DFT results

Rb2BiMoO4(PO4) (space group Ibca) by DFT-HSE06 -> computed minimum direct band gap 4.91 eV, computed Eg (with SOC) 4.42 eV, computed smallest direct gap including spin–orbit coupling (SOC) 4.56 eV
AgPd3F9 (space group C2/c, #15) by DFT-HSE06 -> computed minimum direct band gap 0.49 eV
Na2CdZn2O4 (space group C2/m, #12) by DFT-r2SCAN -> computed minimum direct band gap 1.49 eV
Ba3YAs3 (space group P21/c) by DFT-HSE06 -> computed minimum direct band gap 2.05 eV, computed Eg (with SOC) 1.95 eV
Na3BiNp2Se6 (space group C2/m, #12) by DFT-HSE06 -> computed minimum direct band gap 2.48 eV
ordered Cs0.5Na0.5Br (space group P4/nmm, #129) by DFT-HSE06 -> computed minimum direct band gap 5.43 eV, computed Eg (with SOC) 5.24 eV
Cs4GeCl6 (space group R-3c, #167) by DFT-HSE06 -> computed minimum direct band gap 4.74 eV, computed Eg (with SOC) 4.73 eV
FeSb4 (space group C222_1, #20) by DFT-r2SCAN -> computed minimum direct band gap 0.57 eV, computed Eg (with SOC) 0.40 eV